Simulation summary

orthorhombic Ni2PdPt2Co3 (Pmmm, No. 47), under uniaxial strain of +2.4% in the [001] direction; DFT (LDA); net magnetization 1.0 μB/atom
monoclinic CdSr2GeN (P21/m, No. 11), in the Sr2ZnGeN lattice; PET-OMat-S (machine-learned potential); Hill-averaged shear modulus GH 20.32 GPa; Young's modulus (Voigt–Reuss–Hill average) 54.62 GPa; Poisson's ratio (Voigt–Reuss–Hill average) 0.344; longitudinal wave speed cL in a polycrystal 4.044 km/s; S-wave velocity of the polycrystalline material 1.970 km/s; elastic-constant Debye temperature TD 229.3 K
Ti6CuRhPt4 (Pmmm); DFT-PBEsol (remark: doubtful: it relaxed to a cell whose proportions differ from the given one's by over 8%); cell volume per atom 15 A^3/atom
La3CeCu2O8 (Amm2), at 6 GPa; DFT-HSE06; calculated band-gap energy 0.0 eV
tetragonal GaInNi4Ti2 (P4/mmm, No. 123); DFT (LDA); cell volume per atom 13 A^3/atom
tetragonal MoTaTi4Zr2Ge4 (I4mm, No. 107); DFT-HSE06; cell volume per atom 17 A^3/atom
La6FeCoSn2 (I4mm); mBEEF (remark: doubtful: it includes the strain energy of another functional's geometry); ΔHf -0.5 eV/atom
monoclinic W2NbS5Te (Cm, No. 8), (010) plane strained biaxially by -1.5%, remaining dimensions unchanged; GFN1-xTB (tight binding); DOS within ~0.2 eV of EF 0.740 states/eV per atom; elastic strain energy 4.501 meV/atom; direction-averaged in-plane stress σip (positive for tension) -2.909 GPa